hybrid DFT (HSE06) run on ordered Mg₀.₂₅Cd₀.₅Zn₀.₂₅Te (space group P1, no. 1), In-for-Mg substitution, substituted fraction x = 1/4 finished: ΔE_sub = 2.14 eV
DFT (PBEsol) run on Bi₂IrMg₆ (space group P31m, no. 157), Mn-for-Ir substitution, substituted fraction x = 1/6 finished: ΔE_sub = 1.86 eV